Rb2Hg3Sn2F12 (C2/m)
functional: r²SCAN+rVV10 with independent particles and HSE06's gap, where absorption reaches 1 per μm
remark: by direct transitions alone, 0.14 eV above the indirect gap
E(α = 1 μm⁻¹): 3.46 eV